Calculated properties

ordered Hf₀.₅Ti₀.₅Sb₀.₅P₀.₅ (P6̄m2), P3m1 order with 5% unlike pairs by SevenNet-l3i5 (machine-learned potential) → bulk modulus 116 GPa
ordered NbAs₀.₂₅P₀.₇₅ (Cc), Cc order with 50% unlike pairs by PET-MAD-S 1.6 (machine-learned potential) → bulk modulus 167 GPa
CGeSn₂ (P4̄m2) by PBEsol → bulk modulus 78 GPa
Au₂NiO₄Sc (P3̄m1) by MACE-MPA-0 (machine-learned potential) (remark: not the ground state) → bulk modulus 115 GPa